ωB97M(2) with measured sublimation enthalpies and rev-vdW-DF2's formation energy of the solid run on the reaction MoCl5(g) + 13/8 Si2H6(g) → MoSi2(s) + 5/4 SiCl4(g) + 39/8 H2(g) (remark: the same calculation in ωB97M-V missed its lab check) finished: reaction enthalpy at 298 K = -6.70 eV
ωB97M(2) with measured sublimation enthalpies run on the reaction Mo((CH3)3CN)2(N(CH3)2)2(g) + 9 CH3CH2OH(g) → Mo(s) + 9 CH3CHO(g) + 2 N2(g) + 12 CH4(g) (remark: the same calculation in ωB97M-V missed its lab check) finished: reaction enthalpy at 298 K = -1.71 eV